surface step NiCl2* + H* ⟶ NiCl* + HCl* on Ni2Al3(10-11) terminated by Al | rev-vdW-DF2 (remark: the saddle is only one stage's, and another may be higher; DFT didn't follow the whole path) | Ni-Cl bond length in the transition state (breaking bond) 3.34 Å | chlorine-hydrogen distance in the activated complex (bond being formed) 1.30 Å | ν‡ (magnitude of the imaginary frequency, fixed slab) 31 cm-1 | Bader charge on the adsorbate in the transition state (net) -2.24 e | ΔE_ZPE‡ for the forward reaction 0.01 eV